Calculated properties

At the DFT (LDA) level, wurtzite Al0.75Sc0.25N with Y on 8.33% of the cation sites ((0001) film at -2% biaxial strain, one quasi-random Al32Sc12Y4N48 cell) (remark: not checked against measurements) shows a v$_L$ along c at constant D of 8.76 km/s.